CrPt2In in P4/mmm, -2.4% biaxial strain in the (001) plane / DFT (PBEsol) / volume: 15.5 Å³ per atom
ordered Sn0.25Si0.75S2 in No. 5 / MACE-MPA-0 (machine-learned potential) (remark: without LO-TO splitting) / top optical phonon: 490 cm⁻¹
iron aluminum germanide Fe6AlGe2 in No. 189 / DFT (r2SCAN) / net moment: 1.70 μB per atom
platinum tin molybdenum sulfide PtSnMoS6 in No. 156 / r²SCAN+rVV10 / volume: 20.0 Å³ per atom
RbNaPo in No. 129 / DFT (r2SCAN) / mean electron mass: 0.19 electron masses
zirconium tungsten niobium carbide ZrW2NbC4 in No. 12, +2.4% equibiaxial strain in (001) / DFT (PBEsol) / calculated band gap: 0.00 eV
Pt2Cu3Ag2 in R3m / DFT (PBEsol) / energy of formation: -0.02 eV per atom
L12 Cu3Ag in Pm-3m / RPA@r²SCAN (remark: doubtful: it includes the strain energy of another functional's geometry) / energy of formation: 0.08 eV per atom
copper nickel oxide CuNiO2 in No. 47 / DFT (r2SCAN) / density of states within about 0.4 eV of the Fermi level: 0.496 states/eV per atom
Ba-Ir-Cu-Al compound Ba2IrCuAl4 in No. 38 / DFT (PBEsol) / volume: 23.0 Å³ per atom
Ti-W-Cu compound Ti2W2Cu3 in No. 156 / r²SCAN+SOC (remark: doubtful: it includes the strain energy of another functional's geometry) / energy of formation: 0.07 eV per atom
Cd3Mg3Se2Te4 in No. 8 / hybrid DFT (HSE06) / energy of formation: -0.88 eV per atom
In4NSb3 in No. 156 / DFT (r2SCAN) / density: 5.803 g/cm³ / mean distance to the nearest neighbour: 2.585 Å / lattice constant a: 4.371 Å / lattice constant c: 14.51 Å / mean distance from the Sb site to its 4 nearest neighbours: 2.787 Å
vanadium gallium carbide V3GaC in No. 63, pressure: 1.5 GPa / rSCAN / density of states within about 0.2 eV of the Fermi level: 0.569 states/eV per atom
Zr-Ir compound ZrIr8 in No. 139 / DFT (r2SCAN) / volume: 14.9 Å³ per atom
V-Au compound VAu2 in No. 63, biaxially strained by +3.6% in the (010) plane, cell otherwise fixed / vdW-DF2 / net moment: 0.00 μB per atom
sodium aluminum selenide NaAlSe2 in No. 122, cell parameters taken from AgAlSe2 / HSE12 / calculated smallest direct gap: 4.684 eV / hole mass (harmonic mean over directions): 1.630 m_e
Au-Ni-In compound Au3Ni4In2 in No. 12, +2% equibiaxial strain in (001) / DFT (PBEsol) / density of states within about 0.2 eV of the Fermi level: 0.611 states/eV per atom / energy relative to the unstrained cell: 8.877 meV/atom / mean in-plane stress, positive in tension: 4.588 GPa
Si4H8N2S2 in No. 15 / r²SCAN+rVV10+SOC / energy of formation: -0.22 eV per atom
La-Ru-Au-Ga compound LaRuAuGa2 in No. 129 / HSEsol / volume: 19.5 Å³ per atom
Rh-Pt compound RhPt3 in No. 221, biaxially strained by +2.4% in the (001) plane, cell otherwise fixed / LAK / calculated band gap: 0.00 eV
ordered Ga0.5Al0.5N in No. 8, +0.75% equibiaxial strain in (100) / DFT (PBEsol) / volume: 11.0 Å³ per atom
SiGe in P-6m2, -1.5% biaxial strain in the (10-10) plane / DFT (PBEsol) / energy relative to the unstrained cell: 5.785 meV/atom / mean in-plane stress, positive in tension: -2.915 GPa
potassium aluminum selenide KAlSe2 in No. 122, pressure: 8 GPa / DFT (r2SCAN) / volume: 23.3 Å³ per atom